Simulation summary

epsilon-dititanium nitride (space group P42/mnm, No. 136); PBEsol+DMFT; largest lasting moment of a d shell in the paramagnet 0.081 μB; largest instantaneous moment of a d shell 1.562 μB; mass enhancement of the quasiparticles 1.186
CoNiRuW (space group Pmmm, No. 47), (001)-plane biaxial strain: +1%; PBEsol+DMFT; largest lasting moment of a d shell in the paramagnet 0.418 μB; largest instantaneous moment of a d shell 1.509 μB; mass enhancement of the quasiparticles 1.558
trimanganese silicide (space group Pm-3m, No. 221), at the lattice parameters of Mn3Ge; PBEsol+DMFT; largest lasting moment of a d shell in the paramagnet 2.813 μB; largest instantaneous moment of a d shell 3.187 μB
AgGa2Ni2 (space group P-3m1, No. 164), at the lattice parameters of Pt2AgGa2; PBEsol+DMFT; largest lasting moment of a d shell in the paramagnet 0.088 μB; largest instantaneous moment of a d shell 0.993 μB; mass enhancement of the quasiparticles 1.384
Co7NiTi4 (space group P2/m, No. 10), pressure: 20 GPa; PBEsol+DMFT; largest lasting moment of a d shell in the paramagnet 0.197 μB; largest instantaneous moment of a d shell 1.636 μB; mass enhancement of the quasiparticles 1.341
MoSnW (space group I4/mmm, No. 139), pressure: 4.5 GPa; PBEsol+DMFT; largest lasting moment of a d shell in the paramagnet 0.057 μB; largest instantaneous moment of a d shell 1.727 μB; mass enhancement of the quasiparticles 1.065
FeNb2PtSn2 (space group I-42d, No. 122), (100)-plane biaxial strain: -3%; PBEsol+DMFT; largest lasting moment of a d shell in the paramagnet 0.057 μB; largest instantaneous moment of a d shell 1.733 μB
GeNbTi (space group I4/mmm, No. 139); PBEsol+DMFT; largest lasting moment of a d shell in the paramagnet 0.129 μB; largest instantaneous moment of a d shell 1.712 μB; mass enhancement of the quasiparticles 1.146